Computed values

Formula, Symmetry, Theory, Result
La₂Rh₃CuP₄, P4̄m2, r2SCAN, average Bader volume per La atom 19.8 Å³; average Bader volume per Rh atom 17.0 Å³; average Bader volume per Cu atom 12.7 Å³; average Bader volume per P atom 16.7 Å³
ZrTi₅Fe₆, Cmmm, r2SCAN, average Bader volume per Zr atom 12.7 Å³; average Bader volume per Ti atom 9.6 Å³; average Bader volume per Fe atom 16.3 Å³
Nb₅VMo₄, P4/mmm, r2SCAN, average Bader volume per Nb atom 15.7 Å³; average Bader volume per V atom 13.9 Å³; average Bader volume per Mo atom 18.3 Å³
CsDyGeI6, P312, r2SCAN+rVV10, average Bader volume per Cs atom 40.9 Å³; average Bader volume per Dy atom 17.3 Å³; average Bader volume per Ge atom 19.1 Å³; average Bader volume per I atom 52.4 Å³
La₁₂Ga₅Sn, Immm, r2SCAN, average Bader volume per La atom 31.0 Å³; average Bader volume per Ga atom 31.4 Å³; average Bader volume per Sn atom 51.5 Å³
SrLa2InN, P4/mmm, r2SCAN+rVV10, average Bader volume per Sr atom 19.8 Å³; average Bader volume per La atom 25.8 Å³; average Bader volume per In atom 48.7 Å³; average Bader volume per N atom 16.7 Å³
SrAuZn2Al, I4mm, r2SCAN, average Bader volume per Sr atom 19.1 Å³; average Bader volume per Au atom 30.7 Å³; average Bader volume per Zn atom 20.1 Å³; average Bader volume per Al atom 15.2 Å³
ZnSO₄, Pnma, r2SCAN, average Bader volume per Zn atom 9.1 Å³; average Bader volume per S atom 3.4 Å³; average Bader volume per O atom 14.0 Å³
Y4PdAg3, P4/mmm, r2SCAN, average Bader volume per Y atom 16.8 Å³; average Bader volume per Pd atom 28.9 Å³; average Bader volume per Ag atom 29.9 Å³
LaCo2B2N, I4/mmm, r2SCAN, average Bader volume per La atom 17.6 Å³; average Bader volume per Co atom 11.8 Å³; average Bader volume per B atom 6.6 Å³; average Bader volume per N atom 11.8 Å³
LiTlPuCl₆, P3̄1c, r2SCAN+U, average Bader volume per Li atom 3.8 Å³; average Bader volume per Tl atom 33.9 Å³; average Bader volume per Pu atom 18.1 Å³; average Bader volume per Cl atom 34.3 Å³
Fe₅RhIr₂, I4/mmm, r2SCAN, average Bader volume per Fe atom 10.5 Å³; average Bader volume per Rh atom 16.1 Å³; average Bader volume per Ir atom 18.4 Å³
CsNaMgI₄, P2₁/m, r2SCAN+rVV10, average Bader volume per Cs atom 41.1 Å³; average Bader volume per Na atom 11.4 Å³; average Bader volume per Mg atom 6.9 Å³; average Bader volume per I atom 57.9 Å³
SmSnF7, P21/c, r2SCAN, average Bader volume per Sm atom 14.5 Å³; average Bader volume per Sn atom 9.2 Å³; average Bader volume per F atom 15.4 Å³
Ba₂Au₇Zn, P4̄m2, r2SCAN, average Bader volume per Ba atom 26.2 Å³; average Bader volume per Au atom 24.7 Å³; average Bader volume per Zn atom 17.0 Å³
Rb₂Ra₂O₃, C2/m, r2SCAN+rVV10, average Bader volume per Rb atom 29.2 Å³; average Bader volume per Ra atom 33.7 Å³; average Bader volume per O atom 18.9 Å³
Ba₂NiPdIn₄, Amm2, r2SCAN, average Bader volume per Ba atom 28.8 Å³; average Bader volume per Ni atom 19.1 Å³; average Bader volume per Pd atom 24.4 Å³; average Bader volume per In atom 28.2 Å³
BaAgIrF₆, P312, r2SCAN, average Bader volume per Ag atom 20.8 Å³; average Bader volume per Ba atom 27.1 Å³; average Bader volume per Ir atom 14.2 Å³; average Bader volume per F atom 15.7 Å³
HfPdPtGa, F4̄3m, r2SCAN, average Bader volume per Hf atom 12.3 Å³; average Bader volume per Pd atom 17.9 Å³; average Bader volume per Pt atom 21.8 Å³; average Bader volume per Ga atom 13.4 Å³
Hf₂ZrB₆, P6/mmm, r2SCAN, average Bader volume per Hf atom 11.6 Å³; average Bader volume per Zr atom 11.6 Å³; average Bader volume per B atom 9.2 Å³
ZnBeSe₂, P4̄m2, r2SCAN, average Bader volume per Zn atom 14.1 Å³; average Bader volume per Be atom 2.5 Å³; average Bader volume per Se atom 31.4 Å³
Cu₅Mn₂O₁₀, P1̄, r2SCAN+U, average Bader volume per Cu atom 10.6 Å³; average Bader volume per Mn atom 7.6 Å³; average Bader volume per O atom 13.1 Å³
ScIr5P, P4/mmm, r2SCAN, average Bader volume per Sc atom 8.7 Å³; average Bader volume per Ir atom 16.9 Å³; average Bader volume per P atom 10.4 Å³
C₄H₁₀K₂O₁₂P₄Zn₂, P1̄, r2SCAN+rVV10, average Bader volume per K atom 20.2 Å³; average Bader volume per Zn atom 10.7 Å³; average Bader volume per H atom 4.8 Å³; average Bader volume per C atom 10.4 Å³; average Bader volume per P atom 3.4 Å³; average Bader volume per O atom 16.9 Å³